Simulation summary

compound, symmetry, method, result
NaTeF5, Pnma, r2SCAN, nearest neighbours (Te–F) 1.90 Å; nearest neighbours (Na–F) 2.25 Å
Ca2V2O9, C2/c, r2SCAN, nearest neighbours (O–O) 1.21 Å; nearest neighbours (V–O) 1.66 Å; nearest neighbours (Ca–O) 2.32 Å
CdCu2GeTe2S2, C2, r2SCAN, nearest neighbours (Cu–S) 2.29 Å; nearest neighbours (Ge–S) 2.30 Å; nearest neighbours (Cd–S) 2.58 Å; nearest neighbours (Cu–Te) 2.59 Å
RuMg2H6, Fm-3m, r2SCAN, nearest neighbours (Ru–H) 1.67 Å; nearest neighbours (Mg–H) 2.34 Å
FrCaBO3, P213, r2SCAN, nearest neighbours (B–O) 1.39 Å; nearest neighbours (Ca–O) 2.35 Å; nearest neighbours (Fr–O) 3.22 Å
LaBa2SbO6, Pn-3, r2SCAN, nearest neighbours (Sb–O) 1.99 Å; nearest neighbours (La–O) 2.36 Å; nearest neighbours (Ba–O) 2.86 Å
MgAg6F8, R-3, r2SCAN, nearest neighbours (Mg–F) 1.98 Å; nearest neighbours (Ag–F) 2.37 Å
FeSr2O3Br, P4/nmm, r2SCAN+U+rVV10, nearest neighbours (Fe–O) 1.89 Å; nearest neighbours (Sr–O) 2.43 Å; nearest neighbours (Sr–Br) 3.11 Å
Ca2V3O8, P63, r2SCAN+U, nearest neighbours (V–O) 1.77 Å; nearest neighbours (Ca–O) 2.16 Å
In2MgCu2S5, Cm, r2SCAN, nearest neighbours (Cu–S) 2.30 Å; nearest neighbours (Mg–S) 2.41 Å; nearest neighbours (In–S) 2.45 Å
ZrBi2O5, Pnma, r2SCAN, nearest neighbours (Zr–O) 2.17 Å; nearest neighbours (Bi–O) 2.24 Å
MnZn3Se4, I-42m, r2SCAN, nearest neighbours (Zn–Se) 2.45 Å; nearest neighbours (Mn–Se) 2.53 Å
Ruddlesden-Popper Mo2Sr3O7, I4/mmm, r2SCAN, nearest neighbours (Mo–O) 1.98 Å; nearest neighbours (Sr–O) 2.43 Å
BaB2S6, Cmce, r2SCAN, nearest neighbours (B–S) 1.92 Å; nearest neighbours (Ba–S) 3.28 Å
VNaSe2, R-3m, r2SCAN, nearest neighbours (V–Se) 2.60 Å; nearest neighbours (Na–Se) 2.95 Å
Ta2TiO6, P4_2/mnm, r2SCAN+U, nearest neighbours (Ta–O) 1.98 Å; nearest neighbours (Ti–O) 2.14 Å
K2ZrB2O6, R-3m, r2SCAN, nearest neighbours (B–O) 1.38 Å; nearest neighbours (Zr–O) 2.09 Å; nearest neighbours (K–O) 2.80 Å
Ru3Ba2O10, C2/m, r2SCAN, nearest neighbours (Ru–O) 1.77 Å; nearest neighbours (Ba–O) 2.67 Å
wurtzite-derived MoZn3N4, -, r2SCAN, nearest neighbours (Mo–N) 1.85 Å; nearest neighbours (Zn–N) 2.02 Å
PtCuPS2, Cmc2_1, r2SCAN, nearest neighbours (P–S) 2.13 Å; nearest neighbours (Cu–S) 2.23 Å; nearest neighbours (Pt–P) 2.37 Å
PbAg2O2, C2/c, r2SCAN, nearest neighbours (Ag–O) 2.10 Å; nearest neighbours (Pb–O) 2.24 Å
InLuO3, P6_3cm, r2SCAN, nearest neighbours (In–O) 2.09 Å; nearest neighbours (Lu–O) 2.22 Å
PuF3, P63/mmc, r2SCAN, nearest neighbours (Pu–F) 2.36 Å
BaSiO3, C2/c, r2SCAN, nearest neighbours (Si–O) 1.59 Å; nearest neighbours (Ba–O) 2.66 Å
CsAgNpS3, Cmcm, r2SCAN+rVV10, nearest neighbours (Ag–S) 2.47 Å; nearest neighbours (Np–S) 2.74 Å; nearest neighbours (Cs–S) 3.49 Å
CrLaSe3, Pnma, r2SCAN, nearest neighbours (Cr–Se) 2.51 Å; nearest neighbours (La–Se) 3.10 Å
Mg4CdTe5, P3m1, r2SCAN+rVV10, nearest neighbours (Mg–Te) 2.78 Å; nearest neighbours (Cd–Te) 2.82 Å
PbIF, P4/nmm, r2SCAN+rVV10, nearest neighbours (Pb–F) 2.55 Å; nearest neighbours (Pb–I) 3.36 Å
Bi2CaO5, Cmcm, r2SCAN, nearest neighbours (Bi–O) 2.12 Å; nearest neighbours (Ca–O) 2.28 Å
SrMnN3, Cmcm, r2SCAN, nearest neighbours (N–N) 1.26 Å; nearest neighbours (Mn–N) 1.76 Å; nearest neighbours (Sr–N) 2.67 Å
Cu2AlCrO4, P-3m1, r2SCAN+U, nearest neighbours (Cu–O) 1.84 Å; nearest neighbours (Al–O) 1.92 Å; nearest neighbours (Cr–O) 1.97 Å
SmTe2, P4/nmm, r2SCAN+rVV10, nearest neighbours (Te–Te) 3.16 Å; nearest neighbours (Sm–Te) 3.22 Å